Crystal  Space group  Method  Formation energy from the elements [eV atom⁻¹]
tetragonal SnIn₂Ni₂Sb  P4̄m2  RPBE  0.0